Calculated properties

Compound, Symmetry, Case, Theory, Energy relative to the unstrained cell [meV/atom], "Mean in-plane stress, positive in tension [GPa]"
w-boron nitride, P6_3mc, "+1.6% (10-10) biaxial strain, out-of-plane dimension fixed", DFT (PBEsol), 9.278, 15.80